Simulation summary

clean Mo(110) surface versus an a-SiO2 surface with 4.1 OH groups per nm², initial uptake of Mo(CO)6 after the inhibitor pyridine (100 Pa; a full layer wherever it stays), p_precursor = 10 Pa
functional: transition-state theory on r²SCAN+rVV10 (no better than guessing on published processes)
remark: this method missed its lab check on sticking probabilities; first steps on ideal surfaces, not a film's selectivity; one patch of a glass that a learned potential made; the slab has a lower form; this approach missed its lab check on selectivity; uptake on Mo(110) is rough
log10 of the Mo(110)/SiO2 uptake rate ratio at 150 °C: -30.7
log10 of the Mo(110)/SiO2 uptake rate ratio at 250 °C: -25.5
log10 of the Mo(110)/SiO2 uptake rate ratio at 350 °C: -21.9